DFT results

AlGeSe3 [P-31m, #162]
functional: DD-r2SCANH with spin-orbit coupling
computed electronic band gap: 2.35 eV

Sn3Te(110) [P4/mmm, #123]
functional: r2SCAN+rVV10
electron work function: 4.10 eV

RbCuPdSe5 [P2_1/m, #11]
functional: r2SCAN meta-GGA
ΔE_f: -0.51 eV atom⁻¹

BiVSb14Te24 [Cm, #8]
functional: HSE06 hybrid DFT
computed electronic band gap: 0.00 eV

CuHg2AlS4 [I-4, #82], interstitial nitrogen atom
functional: r2SCAN, against HSE06's band edges
donor level below the CBM: 0.51 eV
trap depth of the deepest defect level, relative to the nearest band edge: 0.51 eV

Cs2Gd6N2Te7 [C2/m, #12]
functional: r2SCAN+rVV10
ρ_calc: 6.26 g/cc
energy relative to competing phases: -6 meV per atom
crystal binding energy relative to isolated atoms: 4.93 eV atom⁻¹

MnOCl (manganese(III) oxychloride) [P2_1/m, #11], (001) facet
functional: r2SCAN+rVV10
ionization energy: 7.15 eV

BiAlSe3 [Ama2, #40]
functional: HSE06 hybrid DFT
computed electronic band gap: 2.24 eV

YMg2O3 [Immm, #71]
functional: r2SCAN meta-GGA
total magnetic moment per atom: 0.00 μB/atom

Hf2ZrSi2(210) [P4/mbm, #127]
functional: r2SCAN meta-GGA
electron work function: 3.88 eV

zinc-blende GeSi [F-43m]
functional: DD-RSH-CAM with spin-orbit coupling
computed electronic band gap: 0.94 eV
measured: Si0.5Ge0.5 (alloy, amorphous): optical gap = 1.43 eV (film, hydrogenated a-Si,Ge:H, about 50 at.% Ge, magnetron sputtered, Tauc plot)

RuBe3(100) [I4/mmm, #139]
functional: r2SCAN meta-GGA
surface energy: 2.74 J/m²

Cd2TeCl3 [P21/c]
functional: HSE06 hybrid DFT
computed electronic band gap: 3.15 eV

Cs2PbO2 [P-1, #2]
functional: r2SCAN+rVV10
ΔE_f: -1.43 eV atom⁻¹

TiSnO4 [I4_1md, #109]
functional: r2SCAN meta-GGA
ΔE_f: -2.56 eV atom⁻¹

rhombohedral Sb2Se3 [R-3m]
functional: a fit to the RPA's screening (on r2SCAN's bands)
inverse screening length: 1.19 Å⁻¹

LiTa3O8 [P2_1/c, #14], vanadium-for-tantalum substitution
functional: r2SCAN, against HSE06's band edges
donor level below the CBM: 4.27 eV
acceptor level position above E_v: 3.25 eV
trap depth of the deepest defect level, relative to the nearest band edge: 1.95 eV

PuAu3 [Cmcm, #63]
functional: r2SCAN meta-GGA
maximum atomic magnetic moment μ_max: 4.96 μ_B
magnetization: 0.00 T
magnitude of the spin polarization at the Fermi level: 0.00 %
energy advantage of parallel spin alignment over the best alternative arrangement: -47 meV per magnetic atom

CdBe2Se3 [Cmc2_1, #36], carriers: holes
functional: HSE06 with spin-orbit coupling where it matters, at 300 K
HSE06 density-of-states hole mass m_dh: 0.63 m0

Mo2SbS2 [P2_1/m, #11]
functional: r2SCAN meta-GGA
modulus of rigidity (G): 54 GPa
modulus of elasticity in tension: 133 GPa

PbBi2Po2S2 [R-3m, #166]
functional: r2SCAN+rVV10
volume: 31.1 Å3/atom

NiWO4 [P2/c], (010) surface
functional: r2SCAN meta-GGA
ΔE_ads(CO) at the r²SCAN level: -0.66 eV
ΔE_ads(H2O) at the r²SCAN level: -0.99 eV
CO adsorption energy minus H2O adsorption energy with the r2SCAN meta-GGA functional: 0.33 eV

Zr2NiGa3 [Cm]
functional: r2SCAN meta-GGA
lowest E_f (antisite pair): 0.00 eV

RbErTe2 [R-3m, #166]
functional: r2SCAN+rVV10
ΔE_f: -1.63 eV atom⁻¹